Simulation summary

4H-SiC (P63mc), F on C's site next to a vacancy of C, 4H polytype, charge +2, spin 1/2, on the quasi-cubic site of C and the quasi-cubic site of C, about C1 symmetry, nucleus: Si with 3 C at 1.87 to 1.90 Å and 1 Si at 2.65 Å, with the most spin
functional: r2SCAN on HSE06 geometries
remark: the isotropic part lacks core polarization
A<sub>iso</sub>(²⁹Si): -263 MHz
b(²⁹Si) (A∥ = a + 2b): -33.2 MHz

Σ11 (554)/(-1-18)[1-10] asymmetric tilt grain boundary in bcc Ta
functional: PBEsol + Landauer transport
remark: the same calculation in r2SCAN missed its lab check
ASR (area-specific resistance): 0.744 fΩ m²
mean reflection coefficient for electrons arriving from the (554) grain: 56.6 %
mean reflection coefficient for electrons arriving from the (-1-18) grain: 57.6 %
conductance per area from the Landauer formula: 0.7678 ×10¹⁵ S/m²

Hf<sub>2</sub>Be<sub>17</sub> (R-3m), DFT-r2SCAN optimised crystal structure
functional: r2SCAN+SOC
average Fermi velocity: 6.58 ×10⁵ m/s

layered hexagonal (held flat) AlN with compensating vacancies on 2.08% of the cation sites and compensating vacancies on 2.08% of the N sites, Al<sub>47</sub>N<sub>47</sub> cell at its equilibrium lattice parameters
functional: r2SCAN+rVV10
remark: not checked against measurements
energy difference from the wurtzite phase, E − E<sub>wurtzite</sub>: 164.8 meV per formula unit

the reaction Ru(Me-amd)(CO)* → Ru(CO)* + Me-amd* on Ru(10-15), Me-amd: N,N'-dimethylacetamidinate
functional: rev-vdW-DF2
remark: this method puts whole depositions too far uphill
energy change of the surface reaction, each species adsorbed on its own: -0.27 eV

aqueous cleavage of the Si-O bond of Si(CH(CH3)2)(OH)2-OSiH3 (a cluster model of a low-k film or a silane's monolayer) by HF with H3O⁺, with 3 extra waters treated explicitly, 1 mol L⁻¹ preassembled etchant, via an associative path other than the lowest path identified
functional: PBE0-D3(BJ)/SMD//B3LYP-D4
remark: this method missed its lab check
Gibbs energy of activation at 25 °C taken as the largest increase from the reactants or any preceding minimum: 75.6 kJ mol⁻¹

free pair of neutral antimony and platinum atoms, lowest electronic state found, head-on collision, vs. center-of-mass energy
functional: scalar-relativistic CCSD(T)
remark: not checked against measurements; lacks spin-orbit coupling, which matters here
internuclear separation at closest approach for E = 1 eV: 1.905 Å
internuclear separation at closest approach for E = 3 eV: 1.844 Å
internuclear separation at closest approach for E = 10 eV: 1.706 Å
internuclear separation at closest approach for E = 30 eV: 1.519 Å
internuclear separation at closest approach for E = 100 eV: 1.266 Å

surface reaction Al(CH<sub>3</sub>CH(CH<sub>2</sub>)CH<sub>3</sub>)2Cl(ads) → Al(CH<sub>3</sub>CH(CH<sub>2</sub>)CH<sub>3</sub>)Cl(ads) + CH<sub>3</sub>CH(CH<sub>2</sub>)CH<sub>3</sub>(ads) on γ-TiAl(110) with Al termination
functional: r2SCAN+rVV10//rev-vdW-DF2
remark: the same calculation in rev-vdW-DF2 missed its lab check; no saddle, as the path falls straight to the products; the slab's lower magnetic state isn't used; the top lies below the separated reactants or products
ΔE<sub>max</sub> of the proposed path vs. adsorbed reactant: -0.03 eV
highest energy on the proposed pathway, relative to the vapour-phase reactant: -1.70 eV

free-standing (0001) film of 6 cation layers cut from layered hexagonal (P63/mmc) ZnO, hkl relative to a 3.4 Å × 3.4 Å × 4.4 Å cell, unpassivated
functional: r2SCAN+rVV10
remark: not checked against measurements
surface energy per unit area (mean of both faces): 0.74 J/m^2
energy above the bulk wurtzite phase (P63mc): 262.2 meV per cation
energy of the crystal that it was cut from relative to the bulk wurtzite (P63mc) phase: 106.9 meV per cation
size of the vacuum-level shift from one face to the other: 0.02 eV

amorphous In-Ga-Zn-O (In:Ga:Zn = 1:4:1), O atom (of a hydroxyl; neighbours Ga at 1.97 Å (which has 5 O), Ga at 2.03 Å (5 O); H at 0.976 Å; 0.98 Å from the defect) at interstitial H (charge +1; as a hydroxyl; nearest metals Ga at 2.5 Å, Ga at 2.5 Å, Ga at 2.7 Å, Ga at 2.7 Å and Ga at 2.8 Å)
functional: HSE06 ΔSCF on r2SCAN geometries
remark: a learned potential made the glass; without the cell's charged background, about 0.2 eV higher per unit of positive charge
ΔBE(O 1s) relative to the O mean in the defect-free film: 1.54 eV

MgO/BeO superlattice (rock salt, (001) orientation), 1 and 1 cation planes in turn, stress-free, space group P21, pseudocubic axes a ≤ b, single domain at 0 K and fixed strain
functional: r2SCAN+rVV10 with PBEsol's Born charges and ε∞
remark: not checked against measurements; the rock-salt cell is probably only metastable; r2SCAN+rVV10 misses the rise in permittivity seen in real (Be,Mg)O films
relative permittivity perpendicular to the layers, evaluated between ±1 MV/cm: 7.48
change in cross-plane polarization from 0 to 1 MV/cm: 0.57 μC/cm²
out-of-plane ESD at 1 MV/cm: 0.29 J/cm³

amorphous In-Ga-Zn-O (In:Ga:Zn = 2:1:2), metal with a share of the trapped electrons at an O vacancy holding one H (charge -1; with two electrons trapped on metals)
functional: LAK ΔSCF on r2SCAN geometries
remark: not checked against measurements; a learned potential made the glass; without the cell's charged background, about 0.2 eV higher per unit of positive charge; some sites may ionize in a larger cell; some sites aren't minima in HSE06; some sites include a lasting rearrangement of the glass; most sites are probably less stable than at charge +1
In 3d core-level shift (CLS) averaged over 10 In sites and referenced to the mean In binding energy in the defect-free film: -0.34 eV
In 3d binding energy minus its mean value in the defect-free film (minimum over 10 In sites): -0.71 eV
In 3d BE shift vs. the defect-free film's In mean (highest of 10 sites occupied by In): -0.04 eV